First-principles data

| compound | system | theory | remark | core-level O 1s binding energy (from the vacuum level of the adsorbate-free surface, calibrated to one measured line) [eV] | core-level O 1s binding-energy shift (relative to the substrate's own line) [eV] |
|---|---|---|---|---|---|
| a-SiO2 with F coverage of 4.1 nm⁻² | surface O atom (bonded to Si, and to C of the adsorbate; 2.1 Å below the adsorbate-free surface's top heavy atom) beside reacted butanal (inserted into a surface Si-O bond), coverage 0.69 × 10¹⁴ cm⁻² | PBEsol ΔSCF on r2SCAN+rVV10 geometries | its lab check passed, but had no case like this; one small patch, and a learned potential made the glass; the surface is metastable, as it has a lower form; other products may be lower | 538.41 | -0.36 |